First-principles data

formula & case & method & remark & oxygen 1s ionisation energy referred to the adsorbate-free surface's vacuum level after calibration against a single measured line [eV] & ΔBE(O 1s) vs. the substrate peak [eV] & initial-state O 1s chemical shift referenced to the substrate signal [eV] & final-state contribution to the O 1s core-level shift relative to the substrate peak [eV] \\
\hline
α-cristobalite SiO2(101) with 4.9 single silanols per nm² & surface O atom (bonded to Si, and to Mo of the adsorbate; 0.3 Å below the adsorbate-free surface's top heavy atom) beside the adsorbed product of the step O-Mo(NMe2)3* → O-MoH(NMe2)2* + MeN=CH2 (earlier: Mo(NMe2)4 binds at O-H and loses NMe2 as HNMe2), coverage 0.61 per nm² & r2SCAN ΔSCF on r2SCAN+rVV10 geometries & its lab check passed, but had no case like this; not fully relaxed in its magnetic state; the product may have lower forms & 536.87 & -1.11 & -0.14 & -0.97 \\
hydroxylated monoclinic HfO$_{2}$($\bar{1}$11) surface (2.3 terminal OH/nm², 2.3 bridging OH/nm²) & surface O atom (bonded to 3 Hf, and to Si of the adsorbate; 1.1 Å below the adsorbate-free surface's top heavy atom) beside the adsorbed product of the step O-H* + SiCl4 → O-SiCl3* + HCl, adsorbed at a surface density of 0.76 × 10¹⁴ per cm² & r2SCAN ΔSCF on r2SCAN+rVV10 geometries & its lab check passed, but had no case like this; the product may have lower forms & 535.68 & 0.48 & 0.21 & 0.27 \\